Calculated properties

compound, case, functional, remark, result
regular silicon-silicon bond with extra chlorine close to the interface between SiO2 and Si(001) (model 2), 1.9 Å on the silicon side of interface no. 1, TASK, one site in one model; the defect moves or rebonds away from this site; includes a wider rearrangement of the stack; its rebonding leaves an atom further out short of a bond; the same calculation in HSE06 missed its lab check, thermodynamic charge-state transition energy (+1/0) from the top of the silicon valence band 0.40 eV
O vacancy near the interface of HfO2/SiO2 on Si(001) (model 2), "interface 3 (2nd SiO2/HfO2) + 3.7 Å into a-HfO2, site with 3 bonded Hf", HISS, one site in one model; a lower structure may be missing; the same calculation in HSE06 missed its lab check, thermodynamic charge-state transition energy (+2/0) from the top of the silicon valence band 1.37 eV
O vacancy close to the Si(001)/Si2N2O interface, "1.9 Å from interface 1 in a-Si2N2O, coordinated by 2 Si", r²SCAN, one site in one model; a metastable level in HSE06; the same calculation in HSE06 missed its lab check, thermodynamic charge-state transition energy (+2/+1) from the top of the silicon valence band 0.15 eV
V_Si near the Si4O5N2/Si(001) interface, "d = 7.7 Å into Si from interface 1, 4 bonded Si neighbours", HSE, one site in one model; this method missed its lab check, thermodynamic charge-state transition energy (-1/-2) from the top of the silicon valence band 1.04 eV; depth of the (-1/-2) transition level below the Si conduction band edge 0.09 eV; thermodynamic charge-state transition energy (-1/-2) measured from the valence band top of amorphous Si4O5N2 3.56 eV; trap level (-1/-2) below EC of a-Si4O5N2 2.45 eV
V_Si near the Si3N4/Si(001) interface, 1.2 Å on the silicon side of interface no. 1, r²SCAN, one site in one model; one charge is only metastable; the defect moves or rebonds away from this site; includes a wider rearrangement of the stack; its rebonding leaves an atom further out short of a bond; the same calculation in HSE06 missed its lab check, thermodynamic charge-state transition energy (+1/0) from the top of the silicon valence band -1.61 eV